First-principles data

Mg3O8 (R-3m) by r2SCAN+rVV10 → energy of formation -1.4 eV/atom
IrSbTe (P213) by r2SCAN+D4 → energy of formation -0.5 eV/atom
MoNb (Cmmm) by r2SCAN → energy of formation -0.1 eV/atom
MgNi2 (Fd-3m) by r2SCAN → energy of formation -0.2 eV/atom; vs observed: MgNi2 (P63/mmc): formation enthalpy = -13.5 kcal/mol (298 K)